DFT results

| Compound | Symmetry | System | Functional | Result |
|---|---|---|---|---|
| ReAlSi | I4mm | interstitial H | r2SCAN | interstitial hydrogen binding energy -1.64 eV; relaxation volume of one H interstitial 3.4 Å³; change in total magnetization of the cell upon insertion of one H atom 0.00 Bohr magnetons |
| Tl-doped SnS (10^19.55 cm⁻³) grown at 550 °C with an anion share of 1 | - | - | VASP (PBEsol) | log10 hole carrier concentration (cm-3) 19.91; log₁₀(compensating charge density/cm⁻³) 13.26; log₁₀(solubility/cm⁻³) 20.68; supersaturation in energy terms -0.414 eV |
| Pt3Ba5Sb | R3m | - | r²SCAN+rVV10 | D_calc 6.86 g/cc; crystal binding energy relative to isolated atoms 4.37 eV/atom; electronic density of states at the Fermi level N(EF) 0.674 per eV per atom |
| Pt2ThSr | Pmmn | - | r²SCAN+rVV10 | volume per atom 25.2 A^3/atom |